Formula; Space group; Theory; Mean distance between the osmium site and the 3 closest atoms [Å]
OsSbS; P2_1/c; r²SCAN; 2.368